Formula; Case; Functional; Result
gaseous Al(SiMe3)Cl; name: chloro(trimethylsilyl)aluminium; ωB97M-V//ωB97X-D3(BJ); "Al 3p character of the orbital vacated on vertical ionization 40 %; Al 3s character of the orbital vacated on vertical ionization 19 %; Si 3p character of the orbital vacated on vertical ionization 14 %; Cl 3p character of the orbital vacated on vertical ionization 7 %; C 2p character of the orbital vacated on vertical ionization 5 %; share of the vertical-ionization hole orbital not accounted for by the isolated atoms' occupied shells 8 %"
gaseous AlH(nPr); name: hydrido(propyl)aluminium; ωB97M-V//ωB97X-D3(BJ); "Al 3p character of the orbital vacated on vertical ionization 49 %; Al 3s character of the orbital vacated on vertical ionization 23 %; C 2p character of the orbital vacated on vertical ionization 11 %; H 1s character of the orbital vacated on vertical ionization 9 %; share of the vertical-ionization hole orbital not accounted for by the isolated atoms' occupied shells 6 %; rms radius of the orbital vacated by ionization without geometry relaxation 1.9 angstrom"
gaseous AlMe(SiH3); name: methyl(silyl)aluminium; ωB97M-V//ωB97X-D3(BJ); "Al 3p character of the orbital vacated on vertical ionization 46 %; Al 3s character of the orbital vacated on vertical ionization 22 %; Si 3p character of the orbital vacated on vertical ionization 9 %; H 1s character of the orbital vacated on vertical ionization 7 %; C 2p character of the orbital vacated on vertical ionization 5 %; share of the vertical-ionization hole orbital not accounted for by the isolated atoms' occupied shells 8 %"
gaseous Al(allyl)2; name: bis(allyl)aluminium; ωB97M-V//ωB97X-D3(BJ); "Al 3p character of the orbital vacated on vertical ionization 32 %; C 2p character of the orbital vacated on vertical ionization 32 %; Al 3s character of the orbital vacated on vertical ionization 26 %; share of the vertical-ionization hole orbital not accounted for by the isolated atoms' occupied shells 5 %; rms radius of the orbital vacated by ionization without geometry relaxation 2.2 angstrom"
gaseous AlH(NEt2); name: (diethylamido)hydridoaluminium; ωB97M-V//ωB97X-D3(BJ); "Al 3p character of the orbital vacated on vertical ionization 44 %; Al 3s character of the orbital vacated on vertical ionization 30 %; H 1s character of the orbital vacated on vertical ionization 13 %; share of the vertical-ionization hole orbital not accounted for by the isolated atoms' occupied shells 6 %; rms radius of the orbital vacated by ionization without geometry relaxation 1.8 angstrom"